Simulation summary

Ga2AlIn2As5 in R3m, #160, in the unit cell of Ga2AlIn2Sb5 / r2SCAN meta-GGA (remark: without LO-TO splitting) / maximum zone-center phonon frequency (no LO-TO splitting): 288 cm^-1
K2ZrWO6 in Fm-3m, #225 / HSE06 hybrid DFT / volume per atom: 13.0 Å³ per atom
Ti3NiPd2Ge3 in Amm2, #38, uniaxially strained by +3% along [100] / MACE-MPA-0 (machine-learned potential) (remark: without LO-TO splitting) / maximum zone-center phonon frequency (no LO-TO splitting): 256 cm^-1
TiPdAl in P63/mmc, #194 / HISS / calculated E_gap: 0.00 eV